Calculated properties

DFT-r2SCAN run on a-In–Ga–Zn–O with cation ratio In:Ga:Zn = 1:3:6, Ga atom (neighbours O at 1.83, 1.85 and 1.90 Å; H at 1.57 Å; nearest metal Zn at 3.05 Å; 1.57 Å from the defect) at an O vacancy holding two H (charge +2; as one H on metal and a hydroxyl; the missing O was bonded to 1 In, 1 Ga and 1 Zn; nearest metals Ga at 2.1 Å, Zn at 2.5 Å, In at 2.7 Å, Zn at 3.3 Å and Ga at 3.5 Å) (remark: such values missed their lab check; a learned potential made the glass) finished: nuclear quadrupole coupling constant C_Q of ⁷¹Ga = 20.5 MHz, electric field gradient asymmetry parameter = 0.88
RPBE run on cluster of 5 Mn atoms on the clean (100) surface of distorted cubic TaN, most favorable adsorption geometry found, cluster unreacted with the surface (remark: the same calculation in r2SCAN+rVV10 missed its lab check; rests on an intact structure that is metastable against reacting with the surface; a soft, vacancy-free slab, unlike the real crystal) finished: E_b/n relative to isolated adatoms (positive = attractive) = 0.72 eV, E_(N−1) + E_1 − E_N (adsorbed clusters and isolated adatom) = 1.35 eV, fragmentation energy into adsorbed clusters of 3 and 2 atoms = 1.36 eV
rev-vdW-DF2 run on reaction Ni(iPr-amd)* → Ni* + iPr-amd* on Al/Ni-terminated NiAl(110), iPr-amd: N,N'-diisopropylacetamidinate finished: Ni–N distance in the transition state, breaking bond = 2.64 Å, ν_imag of the transition state (magnitude, slab frozen) = 59 cm-1, net charge on the adsorbate at the saddle point (Bader partitioning) = -1.16 e, zero-point vibrational energy correction to the forward reaction barrier = -0.03 eV
harmonic transition-state theory on rev-vdW-DF2 run on the reaction SiCl(CH3)2* → SiClCH3* + CH3* on Cu(111) (remark: this method missed its lab check on barriers) finished: log10 of the forward rate constant in s⁻¹ at 200 °C = 0.2, log10 of the forward rate constant in s⁻¹ at 300 °C = 2.4, log10 of the forward rate constant in s⁻¹ at 400 °C = 3.9, log10 of the reverse rate coefficient in s⁻¹ per surface site at 300 °C, for unit coverages of the reacting species = 9.2
r2SCAN+rVV10 run on β-Si3N4(0001) with mixed NH2 (6.0 per nm²) and NH (6.0 per nm²) termination, reaction N-SiCl3* + H → N-SiCl2* + HCl (ligand's removal by a hydrogen atom; following N-H* + SiCl4 → N-SiCl3* + HCl; the grafted Si is bonded to one NH of the surface), lateral cell area of 1.50 nm² (remark: not checked against measurements) finished: E_ads of the unreacted molecule (negative = bound) = -0.11 eV, E_rxn (separated products vs. separated reactants) = 0.22 eV, reaction energy ΔE, separated reactants → adsorbed products (before desorption) = 0.07 eV, desorption energy of the gaseous product = 0.15 eV
B2GP-PLYP-D3(BJ)//ωB97X-D3(BJ) run on gas-phase dissociative electron attachment e⁻ + GeMeI → GeI⁻ + CH3 (remark: not checked against measurements) finished: E_th (thermochemical, 0 K) = 1.14 eV
RPBE//rev-vdW-DF2 run on reaction Ti(N(CH3)2)2Cl2* → Ti(N(CH3)2)2Cl* + Cl* on Si-terminated C54-TiSi2(111) finished: apparent activation energy relative to the gas-phase reactant = 1.08 eV
r2SCAN with half a core hole run on low-density amorphous structure of InGaZnO4 at 5.24 grams per cubic centimetre, O atom (neighbours Ga at 1.83 Å (which has 4 O), Ga at 1.83 Å (4 O), In at 2.20 Å (6 O)), pristine structure from quench run 3, 1 eV line broadening, absolute energy scale set by the measured peak of ZnO (remark: such values missed their lab check; a learned potential made the glass) finished: O K-edge XANES onset energy at σ = 0.25 Mb = 532.89 eV, E_centroid (O K-edge XAS, 528–548 eV) = 539.01 eV, O K-edge XANES peak energy (peak 1 of 3) = 535.4 eV, O K-edge NEXAFS peak energy (2nd peak out of 3) = 537.6 eV, O K-edge XANES peak position (peak 3 of 3) = 541.4 eV
detailed balance with unit sticking on optB88-vdW//rev-vdW-DF2 run on cyclo[C(CH2CH3)(SiCl3)CHCHCHCH]* on Si-terminated NiSi2(111) (remark: the same calculation in rev-vdW-DF2 missed its lab check on binding energies) finished: log10 of the rate constant for desorption in s⁻¹ at 200 °C = 8.4, log10 of the rate constant for desorption in s⁻¹ at 300 °C = 10.3, log10 of the rate constant for desorption in s⁻¹ at 400 °C = 11.5
LC-ωPBE-D3(BJ)/SMD//B3LYP-D4 run on transformation of CH3C(O)OOH plus SiH2(OH)(SiH2SiH3) into CH3COOH plus SiH2(OH)(OSiH2SiH3) under aqueous conditions, 1 M in pure H2O, no dissociation, no explicit solvent waters (remark: checked against only a few measurements) finished: ΔG_rxn at 25 °C = -516.0 kJ mol⁻¹
r2SCAN+rVV10 run on 8-formula-unit anatase TiO2 cell containing 1 Sr_Ti and 1 oxygen vacancy (V_O), energetically preferred among sampled configurations, mechanically free, P1 structure (remark: not checked against measurements; the anatase cell is probably only metastable; the anatase cell is partly reconstructed) finished: proportion of the valence band edge derived from oxygen states = 0.97, CBM Ti fraction = 0.93, CBM O fraction = 0.07
DFT-r2SCAN run on amorphous In-Ga mixed oxide with a molar In-to-Ga ratio of 1:2, O atom (bonded to 2 In and 2 Ga; 3.81 Å from the defect) at an O vacancy (charge +2; the missing O was bonded to 4 In; nearest metals In at 2.0 Å, In at 2.2 Å, In at 2.5 Å, Ga at 3.2 Å and In at 3.5 Å) (remark: not checked against measurements; a learned potential made the glass; includes a lasting rearrangement of the glass; without the cell's charged background, about 0.2 eV higher per unit of positive charge; with the core hole its sign may differ) finished: O 1s XPS binding energy shift (initial-state approximation) referenced to the mean of all O sites in the defect-free film = 0.49 eV, O 1s BE shift (initial state only, same atom, defective minus pristine) = -0.16 eV
DFT-r2SCAN run on low quartz (SiO2), F-Al pair (F_O–Al_Si), defect charge of 0 finished: net atomic charge from Bader analysis for one Si atom 3.4 Å from the center of the defect = 3.22 e, net atomic charge from Bader analysis for one O atom 3.5 Å from the center of the defect = -1.61 e, net atomic charge from Bader analysis for one Si atom 3.5 Å from the center of the defect = 3.23 e, O Bader charge averaged over 2 atoms located 3.8 Å from the center of the defect = -1.62 e, net atomic charge from Bader analysis for one O atom 4.3 Å from the center of the defect = -1.62 e
DFT-r2SCAN run on O_i in a-In-Ga-Zn-O (In:Ga:Zn = 5:1:6), E_F = E_c, μ = ½E(O2), O_a–O_b peroxo species when q = 0, r(O_a–Zn) = 2.04 Å, r(O_a–In) = 2.22 Å, r(O_b–In) = 2.36, 2.44, 2.47 Å (remark: a learned potential made the glass; not checked against measurements, and a related check on crystals missed; one site in one model) finished: formation energy of the defect in the 0 charge state = 0.54 eV
DFT-PBEsol run on Si-I, diffusion of interstitial Zn, path: the lowest for long-range travel, charge 0 (remark: the same calculation in r2SCAN missed its lab check) finished: minimum eigenvalue of ΔP_ij = P_ij(saddle) − ⟨P_ij(ground state)⟩, averaged over orientations, P being the elastic dipole tensor (positive for expansion) = -9.0 eV, middle eigenvalue of ΔP = P_saddle − ⟨P_ground state⟩, with ⟨ ⟩ the average over orientations (positive for lattice expansion) = 6.0 eV, ΔP_max, largest principal elastic dipole of the transition state after subtracting the orientation-averaged ground-state dipole (positive for dilatation of the crystal) = 6.0 eV
r2SCAN + spin-orbit coupling + Boltzmann transport with a constant relaxation time run on Cs (space group No. 225), r²SCAN geometry (remark: the same calculation in r2SCAN missed its lab check on Hall coefficients for a constant mean free path) finished: ordinary low-field Hall coefficient R_H at 295 K (negative for electrons) = -7.45 ×10⁻¹⁰ m³/C